{"compound": "WCl5 + Si → WCl4 + SiCl reaction with all species adsorbed on W(110)", "method": "harmonic transition-state theory on optB88-vdW//rev-vdW-DF2", "remark": "the same calculation in rev-vdW-DF2 missed its lab check on barriers; only an estimate, as no saddle converged", "log10 of the site-normalized backward rate constant in s⁻¹ at unit coverages, 300 °C": 4.3}
{"compound": "surface decomposition of SiF2N(CH3)2* to SiFN(CH3)2* + F* on the Si termination of tetragonal-phase MoSi2(112)", "method": "harmonic transition-state theory on r2SCAN+rVV10//rev-vdW-DF2", "remark": "the same calculation in rev-vdW-DF2 missed its lab check on barriers; the surface itself rearranges", "log10 of the site-normalized backward rate constant in s⁻¹ at unit coverages, 300 °C": 7.8}
{"compound": "the reaction Al(CH3)3Cl* + RuCl(CO)3* → Ru(CH3)Cl(CO)3* + Al(CH3)2Cl* on Ru(0001)", "method": "harmonic transition-state theory on optB88-vdW//rev-vdW-DF2", "remark": "the same calculation in rev-vdW-DF2 missed its lab check on barriers; close to its periodic image, so may depend on the cell's size; the barrier may be far too high, as the path may not begin at the reactant's lowest pose; the path may not begin at the reactant's pose; only an estimate, as no saddle converged", "log10 of the site-normalized backward rate constant in s⁻¹ at unit coverages, 300 °C": 1.6}
{"compound": "TaI5(a) → TaI4(a) + I(a) on the Si-terminated (10-12) face of TaSi2", "method": "harmonic transition-state theory on rev-vdW-DF2", "remark": "this method missed its lab check on barriers; the surface itself rearranges; the saddle has no imaginary mode on a rigid slab; the saddle is mainly another motion than the bond's breaking; further bonds break past the saddle", "log10 of the site-normalized backward rate constant in s⁻¹ at unit coverages, 300 °C": -0.4}
{"compound": "*Mo(NH3)Cl5 → *MoCl5 + *NH3 on β-Mo2N(001) (Mo/N-terminated)", "method": "harmonic transition-state theory on optB88-vdW//rev-vdW-DF2", "remark": "the same calculation in rev-vdW-DF2 missed its lab check on barriers; the program warned about an electronic state; only an estimate, as no saddle converged", "log10 of the site-normalized backward rate constant in s⁻¹ at unit coverages, 300 °C": -6.7}
{"compound": "decomposition of surface-bound Al(CH3)I2 to surface-bound Al(CH3)I and iodine adatom on Mo(110)", "method": "harmonic transition-state theory on optB88-vdW//rev-vdW-DF2", "remark": "the same calculation in rev-vdW-DF2 missed its lab check on barriers; an adsorbate has partly split; a pose with a barely broken bond is lower; the path may not begin at the reactant's pose", "log10 of the site-normalized backward rate constant in s⁻¹ at unit coverages, 300 °C": -16.2}
{"compound": "CCHCHCCHC* dissociation into CCHCHC* and CHC* on N-precovered Rh(111) (4.0 N/nm²)", "system": "A = 1.01 nm²", "method": "harmonic transition-state theory on RPBE//rev-vdW-DF2", "log10 of the site-normalized backward rate constant in s⁻¹ at unit coverages, 300 °C": 2.3}
{"compound": "Pt(CH3)2(a) + H(a) → Pt(CH3)(a) + CH4(a) step at the silicon-terminated (011) plane of PtSi (indexed with b < a < c)", "method": "harmonic transition-state theory on optB88-vdW//rev-vdW-DF2", "remark": "the same calculation in rev-vdW-DF2 missed its lab check on barriers; a much lower path may exist", "log10 of the site-normalized backward rate constant in s⁻¹ at unit coverages, 300 °C": 0.9}
{"compound": "reaction Zn(C2H5)(hfac)* → Zn(hfac)* + C2H5* on Ir(111)", "system": "hfac: hexafluoroacetylacetonate", "method": "harmonic transition-state theory on RPBE//rev-vdW-DF2", "log10 of the site-normalized backward rate constant in s⁻¹ at unit coverages, 300 °C": 7.9, "common logarithm of the reaction probability per molecule striking the surface from the gas at 300 °C": -10.1}
{"compound": "reaction Rh(CH3C(O)CC(CH3)O)(acac)2* → Rh(acac)2* + CH3C(O)CC(CH3)O* on Al/Rh-terminated RhAl(110)", "system": "acac: acetylacetonate", "method": "harmonic transition-state theory on optB88-vdW//rev-vdW-DF2", "remark": "the same calculation in rev-vdW-DF2 missed its lab check on barriers; the barrier may be too low, as DFT didn't follow the whole path; the barrier may be far too high, as the path may not begin at the reactant's lowest pose; the saddle is mainly another motion than the bond's breaking", "log10 of the site-normalized backward rate constant in s⁻¹ at unit coverages, 300 °C": 6.6}
{"compound": "the reaction TiCpCl3* + SiH3* → TiCpCl2* + SiH3Cl* on Si-terminated C54-TiSi2(111)", "method": "harmonic transition-state theory on rev-vdW-DF2", "remark": "this method missed its lab check on barriers; a pose with a barely broken bond is lower; only an estimate, as no saddle converged", "log10 of the site-normalized backward rate constant in s⁻¹ at unit coverages, 300 °C": 7.8}
{"compound": "the reaction SiIOCH3* → CH3O* + SiI* on Si-terminated NbSi2(10-12)", "method": "harmonic transition-state theory on rev-vdW-DF2", "remark": "this method missed its lab check on barriers; a pose with a barely broken bond is lower; the barrier may be too low, as DFT didn't follow the whole path", "log10 of the site-normalized backward rate constant in s⁻¹ at unit coverages, 300 °C": 6.0}
{"compound": "decomposition of chemisorbed or physisorbed CoH(PF3)3 to surface-bound Co(PF3)3 and H on Al/Co-terminated CoAl(110)", "method": "harmonic transition-state theory on RPBE//rev-vdW-DF2", "remark": "the program warned about an electronic state; a reactant or product has no intact minimum", "log10 of the site-normalized backward rate constant in s⁻¹ at unit coverages, 300 °C": 8.2}
{"compound": "elementary step AlH2F* → AlH2* + F* on the Al-terminated (110) surface of γ-TiAl", "method": "harmonic transition-state theory on rev-vdW-DF2", "remark": "this method missed its lab check on barriers", "log10 of the site-normalized backward rate constant in s⁻¹ at unit coverages, 300 °C": 11.8, "common logarithm of the reaction probability per molecule striking the surface from the gas at 300 °C": 0.0}
{"compound": "reaction SiH4* → SiH3* + H* on Ni/Si-terminated NiSi(111) precovered with 1.3 (Cp) per nm²", "system": "A = 1.54 nm²", "method": "harmonic transition-state theory on RPBE//rev-vdW-DF2", "remark": "the barrier may be too low, as DFT didn't follow the whole path", "log10 of the site-normalized backward rate constant in s⁻¹ at unit coverages, 300 °C": -1.1, "log10 of the reactive uptake coefficient at 300 °C, excluding site blocking by the layer": -6.0}